Simulation summary

According to PBEsol, Sr3AsBi (space group Pm-3m, no. 221) (under 3 GPa pressure) has a volume per atom of 35.9 A^3/atom.